Calculated properties

cubic BeTe [F-43m], in shear on (111) along [-1-12], other stresses relaxed by r²SCAN -> minimum Be–Te distance at maximum stress among atoms that are neighbors in the unstrained crystal 2.36 angstrom, length of the longest original Be–Te bond at the stress maximum 2.71 angstrom